Crystal & Case & Functional & Remark & Common logarithm of the net per-site reaction rate in s⁻¹ at 150 °C, competition from other reactions ignored & Common logarithm of the net per-site reaction rate in s⁻¹ at 250 °C, competition from other reactions ignored & Common logarithm of the net per-site reaction rate in s⁻¹ at 350 °C, competition from other reactions ignored \\
\hline
amorphous SiO2 with 4.1 OH per nm² & reaction O-H* + MoCp2H2 → O-MoH(C5H5)2* + H2 (MoCp2H2 = bis(cyclopentadienyl)dihydridomolybdenum) at a full inhibitor layer of (dimethylamino)trimethylsilane (bound by SiMe3(NMe2) + H* → SiC3H9* + C2H7N; 2.8 per nm²), less one molecule per cell,, 1.45 nm² cell, gas at 10 Pa & transition-state theory on r2SCAN+rVV10 & not checked against measurements; a spectator ligand has slipped on or left its metal; one patch of a glass that a learned potential made; the slab has a lower form; with estimated vibrations & -21.8 & -17.7 & -14.9 \\